DFT results

[HSE06 hybrid DFT] Mn2Pd3AgAu5 in Cm (remark: doubtful: it includes the strain energy of another functional's geometry): E_mix (ref. Mn2Pd3Au6 and Mn2Pd3Ag6, both C2/m) = -13.23 meV atom⁻¹